{"formula": "Si₀.₅Ge₀.₅(100)-(2×1) with one Cl per dimer atom", "case": "etch step (*Ge)(*Si)(*SiCl)GeCl + Cl(g) → (*Ge)(*SiCl)GeCl2 + *Si• (Cl• breaking the Ge-Si back bond, from the Ge side), at a site where one Ge atom starts bonded to Cl at 2.16, Si at 2.41, Si at 2.47, Ge at 2.44 Å, 1.22 nm² cell", "xc": "transition-state theory on HSE06-D3(BJ)//r2SCAN+rVV10 with a ωB97M-V cluster correction", "remark": "r2SCAN+rVV10 missed its lab check on barriers; one random arrangement of the alloy; other bonds change too; semilocal DFT tends to lower or remove radicals' barriers; the saddle may be that of another motion; without the halogen atom's spin-orbit coupling", "log10 of the rate of passing over the activation barrier in s⁻¹ per available site, gas reactant at 1 Torr, 25 °C": 4.6, "log10 of the rate of passing over the activation barrier in s⁻¹ per available site, gas reactant at 1 Torr, 250 °C": 4.3, "log10 of the rate of passing over the activation barrier in s⁻¹ per available site, gas reactant at 1 Torr, 600 °C": 4.1}